Q: What does optB88-vdW give for tetragonal ordered Cs₀.₅Rb₀.₅CdBi (P4mm, tetragonal)?
A: The electronic DOS in a window of about ±0.2 eV centered on the Fermi energy is 0.148 states/eV per atom.

Task: estimate the WC result for tetragonal CaLa₂Hg₃ (P4/mmm, tetragonal).
Answer: electronic DOS in a window of about ±0.2 eV centered on the Fermi energy 0.910 states/eV per atom

Task: estimate the HSE03 result for beta-cobalt monoaluminide.
Answer: electronic DOS in a window of about ±0.2 eV centered on the Fermi energy 0.225 states/eV per atom and average band velocity magnitude at E_F 3.406 10⁵ m/s

Q: What does optB88-vdW give for YTiAl (P4/nmm) (on the lattice of YHfAl)?
A: The electronic DOS in a window of about ±0.2 eV centered on the Fermi energy is 1.457 states/eV per atom.

Task: estimate the optB86b-vdW result for ScZrSi2P2 (P4mm).
Answer: electronic DOS in a window of about ±0.2 eV centered on the Fermi energy 0.488 states/eV per atom

Q: What does HSE06 give for SrPtCuZn (R3m) (+1.6% uniaxial strain along [1-100])?
A: The electronic DOS in a window of about ±0.2 eV centered on the Fermi energy is 0.353 states/eV per atom, the average band velocity magnitude at E_F is 7.113 10⁵ m/s, the energy relative to the unstrained structure is 1.444 meV atom⁻¹ and the applied uniaxial stress (σ > 0 for tension) is 1.313 GPa.

Q: What does PBEsol give for RhPt2Al2 (P-3m1)?
A: The electronic DOS in a window of about ±0.2 eV centered on the Fermi energy is 0.218 states/eV per atom, the Voigt–Reuss–Hill shear modulus is 79.29 GPa, the Hill Young's modulus E_H is 208.8 GPa, the elastic stiffness coefficient c11 is 299.0 GPa, the elastic stiffness coefficient c12 is 141.2 GPa and the elastic stiffness coefficient c13 is 127.8 GPa.

Q: What does LAK give for cubic AuSb (Fm-3m, cubic)?
A: The electronic DOS in a window of about ±0.2 eV centered on the Fermi energy is 0.508 states/eV per atom and the average band velocity magnitude at E_F is 12.58 10⁵ m/s.

Task: estimate the PBEsol result for AlB2-type ScB2 (P6/mmm) (+0.8% biaxial strain in the (0001) plane).
Answer: electronic DOS in a window of about ±0.2 eV centered on the Fermi energy 0.305 states/eV per atom, average band velocity magnitude at E_F 6.070 10⁵ m/s, energy relative to the unstrained structure 2.034 meV atom⁻¹ and mean in-plane stress σ_∥ (positive = tensile) 4.190 GPa

Q: What does HSE06 give for trigonal Mg₂Pd₃Sb (P-3m1, trigonal) (-1.2% biaxial strain parallel to (0001))?
A: The electronic DOS in a window of about ±0.2 eV centered on the Fermi energy is 0.295 states/eV per atom, the energy relative to the unstrained structure is 3.017 meV atom⁻¹ and the mean in-plane stress σ_∥ (positive = tensile) is -2.634 GPa.

Q: What does r²SCAN+rVV10 give for rhombohedral Ti₂GaN (R-3m, rhombohedral)?
A: The electronic DOS in a window of about ±0.2 eV centered on the Fermi energy is 0.404 states/eV per atom and the average band velocity magnitude at E_F is 3.564 10⁵ m/s.

Q: What does HSE06 give for tetragonal Ag₂CuAl (P4mm, tetragonal)?
A: The electronic DOS in a window of about ±0.2 eV centered on the Fermi energy is 0.193 states/eV per atom and the average band velocity magnitude at E_F is 12.12 10⁵ m/s.

Q: What does HSE06 give for Z-phase TaCrN (P4/nmm, tetragonal) (-0.75% biaxial strain parallel to (001))?
A: The electronic DOS in a window of about ±0.2 eV centered on the Fermi energy is 0.264 states/eV per atom, the energy relative to the unstrained structure is 3.400 meV atom⁻¹ and the mean in-plane stress σ_∥ (positive = tensile) is -6.746 GPa.

Task: estimate the HSEsol result for Mg2YSi2 (P4/mmm).
Answer: electronic DOS in a window of about ±0.2 eV centered on the Fermi energy 0.255 states/eV per atom, Voigt–Reuss–Hill shear modulus 49.29 GPa, Hill Young's modulus E_H 121.8 GPa, elastic stiffness coefficient c11 145.4 GPa, elastic stiffness coefficient c12 40.85 GPa and elastic stiffness coefficient c13 29.02 GPa

Q: What does optB88-vdW give for hexagonal SrZnAg (P-6m2, hexagonal)?
A: The electronic DOS in a window of about ±0.2 eV centered on the Fermi energy is 0.604 states/eV per atom and the average band velocity magnitude at E_F is 6.032 10⁵ m/s.

Q: What does r2SCAN give for Co2HfSi2 (I4/mmm) (-0.75% biaxial strain in the (100) plane)?
A: The electronic DOS in a window of about ±0.2 eV centered on the Fermi energy is 0.434 states/eV per atom, the energy relative to the unstrained structure is 1.807 meV atom⁻¹ and the mean in-plane stress σ_∥ (positive = tensile) is -2.951 GPa.